* RhCo2Ir9 (P4/mmm), in the RhCo2Ni9 lattice: GGA-PBEsol density of states within about 0.4 eV of the Fermi energy 0.858 states/eV per atom
* MgNi2 (Pnma): GGA-PBEsol density of states within about 0.4 eV of the Fermi energy 1.045 states/eV per atom, Voigt–Reuss–Hill shear modulus 59.42 GPa, Young's modulus (Voigt–Reuss–Hill average) 154.5 GPa, polycrystalline Poisson's ratio ν (Hill average) 0.300, polycrystalline P-wave velocity 5.701 km s⁻¹, shear sound speed (polycrystalline) 3.047 km s⁻¹